First-principles data

PBEsol+D3(BJ)-ATM run on orthorhombic barium titanate, [001]–[010] shear strain: +5.4% (remark: doubtful) finished: hole mass (harmonic mean over directions) = 1.186 m_e, energy relative to the unstrained cell = 5.450 meV/atom, shear stress = 3.051 GPa